Simulation summary

Formula	System	Functional	Remark	Result
non-crystalline Ga2O3	O atom (neighbours Ga at 1.90 Å (which has 4 O), Ga at 1.91 Å (4 O), Ga at 1.96 Å (5 O); 2.48 Å from the defect) at an O vacancy (charge +2; the missing O was bonded to 3 Ga; nearest metals Ga at 2.3 Å, Ga at 2.4 Å, Ga at 2.7 Å, Ga at 3.0 Å and Ga at 3.3 Å), 1 eV broadening, energies calibrated against the measured ZnO peak	r²SCAN with a full core hole	not checked against measurements; a learned potential made the glass	O K-edge absorption cross section at the 1st of 2 peaks 1.53 Mb; oxygen K-edge photoabsorption cross section at peak 2 of 2 0.75 Mb
non-crystalline InGaZnO4	O atom (of a hydroxyl; neighbours Ga at 1.89 Å (which has 4 O), Zn at 2.03 Å (4 O); H at 0.984 Å; 0.98 Å from the defect) at interstitial H (charge +1; as a hydroxyl; nearest metals Ga at 2.3 Å, Ga at 2.4 Å, Zn at 2.6 Å, Zn at 2.6 Å and Ga at 2.9 Å), 1 eV broadening, energies calibrated against the measured ZnO peak	r²SCAN with half a core hole	not checked against measurements; a learned potential made the glass	O K-edge absorption cross section at the 1st of 3 peaks 1.15 Mb; oxygen K-edge photoabsorption cross section at peak 2 of 3 1.49 Mb; σ_peak (O K-edge XAS, peak 3 of 3) 0.55 Mb
amorphous InGaZnO_x (In/Ga/Zn molar ratio 3/1/1)	O atom (neighbours In at 2.08 Å (which has 5 O), In at 2.11 Å (6 O), In at 2.16 Å (5 O)), non-defective cell, melt-quench realization 3, spectrum broadened by 1 eV, photon energies calibrated using the experimental ZnO peak	LAK with a full core hole on r²SCAN geometries	not checked against measurements; a learned potential made the glass	O K-edge absorption cross section at the 1st of 3 peaks 0.95 Mb; oxygen K-edge photoabsorption cross section at peak 2 of 3 0.95 Mb; σ_peak (O K-edge XAS, peak 3 of 3) 0.36 Mb
amorphous In-Ga-Zn oxide (In:Ga:Zn = 4:1:1)	O atom (neighbours Ga at 1.79 Å (which has 4 O), In at 2.09 Å (5 O), In at 2.10 Å (6 O)), defect-free, quenched sample 2, 1 eV broadening, energy scale calibrated to ZnO's measured peak	r²SCAN with a full core hole	not checked against measurements; a learned potential made the glass	O K-edge absorption cross section at the 1st of 3 peaks 1.11 Mb; oxygen K-edge photoabsorption cross section at peak 2 of 3 0.61 Mb; σ_peak (O K-edge XAS, peak 3 of 3) 0.47 Mb
amorphous InGaZnO_x (In/Ga/Zn molar ratio 3/1/2)	O atom (neighbours Zn at 1.88 Å (which has 4 O), Zn at 1.91 Å (4 O), In at 2.14 Å (6 O)), non-defective cell, melt-quench realization 2, spectrum broadened by 1 eV, photon energies calibrated using the experimental ZnO peak	r²SCAN with a full core hole	not checked against measurements; a learned potential made the glass	O K-edge absorption cross section at the 1st of 3 peaks 1.11 Mb; oxygen K-edge photoabsorption cross section at peak 2 of 3 0.57 Mb; σ_peak (O K-edge XAS, peak 3 of 3) 0.44 Mb
amorphous InGaZnO_x (In/Ga/Zn molar ratio 5/1/3)	O atom (neighbours In at 2.06 Å (which has 6 O), In at 2.07 Å (6 O), In at 2.10 Å (5 O)), non-defective cell, melt-quench realization 4, spectrum broadened by 1 eV, photon energies calibrated using the experimental ZnO peak	r²SCAN with a full core hole	not checked against measurements; a learned potential made the glass	O K-edge absorption cross section at the 1st of 3 peaks 0.96 Mb; oxygen K-edge photoabsorption cross section at peak 2 of 3 0.84 Mb; σ_peak (O K-edge XAS, peak 3 of 3) 0.34 Mb
amorphous In-Ga-Zn oxide (In:Ga:Zn = 4:2:3)	O atom (neighbours Ga at 1.84 Å (which has 4 O), Zn at 1.99 Å (4 O), In at 2.22 Å (6 O), In at 2.61 Å (5 O)), defect-free, quenched sample 2, 1 eV broadening, energy scale calibrated to ZnO's measured peak	r²SCAN with a full core hole	not checked against measurements; a learned potential made the glass	O K-edge absorption cross section at the 1st of 2 peaks 1.19 Mb; oxygen K-edge photoabsorption cross section at peak 2 of 2 1.13 Mb
amorphous InGaZnO_x (In/Ga/Zn molar ratio 2/1/2)	O atom (neighbours Zn at 1.88 Å (which has 3 O), Zn at 1.94 Å (4 O), In at 2.03 Å (6 O); 3.02 Å from the defect) at an O vacancy (charge 0; the missing O was bonded to 1 In and 3 Zn; nearest metals Zn at 1.5 Å, Zn at 1.6 Å, In at 2.0 Å, Zn at 3.1 Å and Ga at 3.6 Å), 1 eV broadening, energies calibrated against the measured ZnO peak	r²SCAN with a full core hole	not checked against measurements; a learned potential made the glass	O K-edge absorption cross section at the 1st of 3 peaks 0.92 Mb; oxygen K-edge photoabsorption cross section at peak 2 of 3 0.77 Mb; σ_peak (O K-edge XAS, peak 3 of 3) 0.38 Mb
amorphous InGaZnO_x (In/Ga/Zn molar ratio 1/3/2)	O atom (neighbours Ga at 1.81 Å (which has 4 O), Zn at 1.93 Å (4 O), In at 2.09 Å (5 O)), non-defective cell, melt-quench realization 4, spectrum broadened by 1 eV, photon energies calibrated using the experimental ZnO peak	r²SCAN with half a core hole	not checked against measurements; a learned potential made the glass	O K-edge absorption cross section at the 1st of 3 peaks 1.19 Mb; oxygen K-edge photoabsorption cross section at peak 2 of 3 0.68 Mb; σ_peak (O K-edge XAS, peak 3 of 3) 0.51 Mb
amorphous InGaZnO_x (In/Ga/Zn molar ratio 1/3/6)	O atom (neighbours Ga at 1.82 Å (which has 4 O), Zn at 1.97 Å (5 O), In at 2.03 Å (6 O)), non-defective cell, melt-quench realization 4, spectrum broadened by 1 eV, photon energies calibrated using the experimental ZnO peak	LAK with a full core hole on r²SCAN geometries	not checked against measurements; a learned potential made the glass	O K-edge absorption cross section at the 1st of 2 peaks 0.76 Mb; oxygen K-edge photoabsorption cross section at peak 2 of 2 0.93 Mb
amorphous indium-zinc oxide (1:3 In:Zn)	O atom (of a hydroxyl; neighbours Zn at 2.03 Å (which has 4 O), Zn at 2.04 Å (4 O), Zn at 2.09 Å (4 O); H at 1.003 Å; 1.0 Å from the defect) at interstitial H (charge +1; as a hydroxyl; nearest metals Zn at 2.3 Å, Zn at 2.4 Å, Zn at 2.4 Å, Zn at 2.6 Å and Zn at 2.6 Å), 1 eV broadening, energies calibrated against the measured ZnO peak	r²SCAN with half a core hole	not checked against measurements; a learned potential made the glass	O K-edge peak absorption cross section (single peak) 1.43 Mb
amorphous InGaZnO_x (In/Ga/Zn molar ratio 1/1/2)	O atom (neighbours Ga at 1.84 Å (which has 5 O), Zn at 1.96 Å (4 O), In at 2.09 Å (6 O)), non-defective cell, melt-quench realization 1, spectrum broadened by 1 eV, photon energies calibrated using the experimental ZnO peak	LAK with a full core hole on r²SCAN geometries	not checked against measurements; a learned potential made the glass	O K-edge absorption cross section at the 1st of 2 peaks 1.23 Mb; oxygen K-edge photoabsorption cross section at peak 2 of 2 0.87 Mb
non-crystalline In2O3	O atom (neighbours In at 2.03 Å (which has 5 O), In at 2.19 Å (6 O), In at 2.21 Å (6 O), In at 2.22 Å (5 O); 2.58 Å from the defect) at an O vacancy (charge +2; the missing O was bonded to 4 In; nearest metals In at 1.9 Å, In at 2.3 Å, In at 2.6 Å, In at 2.8 Å and In at 3.0 Å), 1 eV broadening, energies calibrated against the measured ZnO peak	r²SCAN with half a core hole	not checked against measurements; a learned potential made the glass	O K-edge absorption cross section at the 1st of 3 peaks 1.08 Mb; oxygen K-edge photoabsorption cross section at peak 2 of 3 1.18 Mb; σ_peak (O K-edge XAS, peak 3 of 3) 0.73 Mb